Al2NAs (Pmma, No. 51); r2SCAN+D3(BJ); volume: 15.1 Å³ per atom
Ti2WGe2 (P4/mbm); HSE; lowest optical phonon at the zone centre (negative if imaginary): 54.97 cm⁻¹